Calculated properties

crystal, symmetry, case, method, remark, result
ScPbIO6, P312, -, WC, -, formation energy -1.4 eV per atom
HgPdCs2Br6, I4/mmm, -, GW (G0W0@PBEsol), -, computed smallest direct gap 2.225 eV
Sn2Ni2Sr, I4/mmm, -, DFT (PBEsol), -, volume 21 Å³ per atom
Ir3Rh3Pt2Al8, Fmm2, Fmm2 order with 71% unlike pairs, HSE06 hybrid DFT, doubtful: it includes the strain energy of another functional's geometry, energy relative to the Fmm2 order with 57% unlike pairs -5.263 meV/atom